Calculated properties

Calculations on a freestanding (11-20)-oriented film of wurtzite ZnO (P63mc, 5 cation layers thick) (nothing adsorbed on either face) with r2SCAN+rVV10 (remark: the same calculation in HSE06 missed its lab check; the k-mesh can miss a band edge) yield an ionisation energy (from the bulk band edge, mean of both faces) of 6.31 eV. Calculations on substitutional beryllium in diamond (carbon) (total spin moment of 1 μB in the -1 charge state and 0 μB in the -2 charge state) with HSE06 yield a mass-weighted displacement ΔQ between the charge states (-1/-2) of 0.46 amu^½ Å and a largest displacement of an atom between the charge states (-1/-2) of 0.10 Å. Calculations on the third transition state in the aqueous cleavage of the Si-O bond of Si(NH2)3-OSiH3 (a cluster model of silicon oxynitride) by HF2⁻ (3 further explicit waters, etchant at 1 mol/L, associative path; at this point: Si-O breaks and H transfer) with ωB97M-V/SMD//B3LYP-D4 yield a Si-O Wiberg bond order (bond to the leaving group) of 0.20, an intrinsic atomic orbital charge on the central Si of 1.82 e and an intrinsic atomic orbital charge on the leaving O of -0.90 e. With r2SCAN with semicore states, we obtain for an O atom (bonded to 2 In and 1 Ga at 1.83 to 2.17 Å) (the higher in coupling of 2 such) in amorphous In-Ga-O with In:Ga = 3:1 (melt-quench model no. 2, without defects) (remark: such values missed their lab check; a learned potential made the glass) a quadrupole coupling C_Q of ¹⁷O of 5.55 MHz. With PBEsol + harmonic transition-state theory on rescaled r2SCAN geometries and vibrations, we obtain for O_{i} diffusion in rhodium (No. 225) (P_O2 = 1 bar, hypothetical dilute solution with compound formation suppressed) (remark: the same calculation in r2SCAN missed its lab check on diffusivities) a log10 of the permeability in atoms/(m s) (100 °C) of -21.5, a log10 of the permeability in atoms/(m s) (400 °C) of -4.0 and a log10 of the permeability in atoms/(m s) (800 °C) of 4.3. With RPBE at r2SCAN's lattice, we obtain for fluorine in an interstitial position complexed with oxygen in an interstitial position in zinc blende Si0.5Ge0.5 (No. 216) (ordered alloy, charge state -1, Cs symmetry) (remark: the defect has a further local mode, which wasn't calculated) a bond length O-Si (at the defect, 64-site cell, one k-point) of 1.646 Å and a bond length F-Si (at the defect, 64-site cell, one k-point) of 1.834 Å. Calculations on the gas-phase silylation reaction SiH2I2 + Si2H6 → SiH3SiH2I + SiH3I with ωB97M-V//ωB97X-D3(BJ) yield a Eckart tunneling factor at the highest transition state (100 °C) of 1, a Eckart tunneling factor at the highest transition state (200 °C) of 1, a Eckart tunneling factor at the highest transition state (300 °C) of 1 and a Eckart tunneling factor at the highest transition state (400 °C) of 1. Calculations on MoCl5 adsorbed on a full inhibitor layer of diethyl disulfide (bound by Et2S2 → 2 C2H5S*; 2.6 per nm²) on Mo (110), bare (1.54 nm² surface unit cell) with r2SCAN+rVV10 (remark: not checked against measurements; the adsorbed precursor is ionized, so this holds only at about one per cell) yield a molecular adsorption energy (negative if bound) of -2.47 eV.